adsorbate-free Mo(110), O atom (bonded to C, and to 2 Mo of the surface; one of 2 alike) of intact adsorbed CoCp(CO)2, at a coverage of 0.89/nm² by r²SCAN+rVV10 => oxygen–carbon bond length 1.34 Å, shortest adsorbate–surface O–Mo distance 2.18 Å, longest O–Mo bond length to the surface 2.30 Å, height relative to the topmost heavy atom of the surface before adsorption 1.8 Å
(-111)-oriented monoclinic HfO2 after surface hydroxylation (2.3 × 10¹⁴ terminal and 2.3 × 10¹⁴ bridging OH groups/cm²), O atom (in C2F3O2; bonded to C, and to Hf of the surface; one of 2 alike) of reacted CF3COOH (split into C2F3O2 (on Hf) and H (on O)), at a coverage of 0.76/nm² by r²SCAN+rVV10 (remark: other products may be lower) => oxygen–carbon bond length 1.26 Å, d(O–Hf_surf) 2.20 Å, height relative to the topmost heavy atom of the surface before adsorption 0.1 Å
OH-terminated α-cristobalite SiO2(101) bearing 4.9 single Si–OH groups per square nanometer, O atom (in C4H8O; bonded to C, and to Si of the surface) of reacted butanal (turned into C4H9O2 (with OH from the slab, on Si)), at a coverage of 0.61/nm² by r²SCAN+rVV10 (remark: other products may be lower) => oxygen–carbon bond length 1.42 Å, d(O–Si_surf) 1.61 Å, height relative to the topmost heavy atom of the surface before adsorption -0.5 Å
pristine α-Al2O3(0001), O atom (bonded to C, and to Al of the surface) of intact adsorbed acetone, at a coverage of 0.73/nm² by r²SCAN+rVV10 => oxygen–carbon bond length 1.24 Å, d(O–Al_surf) 1.87 Å, height relative to the topmost heavy atom of the surface before adsorption 2.2 Å
Si(100)-(2×1):H with H–Si–Si–H dimers, O atom (in CH3O; bonded to C, and to Si of the surface) of reacted HCHO (turned into CH3O (with H from the slab, on Si)), at a coverage of 0.85/nm² by r²SCAN+rVV10 (remark: other products may be lower) => oxygen–carbon bond length 1.42 Å, d(O–Si_surf) 1.65 Å, height relative to the topmost heavy atom of the surface before adsorption 1.6 Å
Ir(111)-(2×2) with 0.25 ML of O in fcc sites, O atom (bonded to C; one of 6 alike) of intact adsorbed dicobalt hexacarbonyl tert-butylacetylene, at a coverage of 0.98/nm² by r²SCAN+rVV10 (remark: at best metastable, as a reacted form is lower) => oxygen–carbon bond length 1.14 Å, height relative to the topmost heavy atom of the surface before adsorption 5.3 Å
bare Ru(0001), O atom (in C9H9O3Ru; bonded to C; one of 3 alike) of the adsorbed product of the step Ru(dmbd)(CO)3 → C9H9O3Ru* + H* (Ru(dmbd)(CO)3 dissociates at a C-H bond of one of the diene's methyls; dmbd = 2,3-dimethylbutadiene), coverage 0.99 per nm² by r²SCAN+rVV10 (remark: the product may have lower forms) => oxygen–carbon bond length 1.14 Å, height relative to the topmost heavy atom of the surface before adsorption 6.2 Å
Si3N4(0001) (β phase, NH2: 6.0 nm⁻², NH: 6.0 nm⁻²), O atom (in C8H11O2Si; bonded to C and Si; one of 2 alike) of the adsorbed product of the step N-H* + SiPh(OMe)3 → N-SiPh(OMe)2* + MeOH, at a coverage of 0.67/nm² by r²SCAN+rVV10 (remark: the product may have lower forms) => oxygen–carbon bond length 1.42 Å, oxygen–silicon bond length 1.64 Å, height relative to the topmost heavy atom of the surface before adsorption 2.5 Å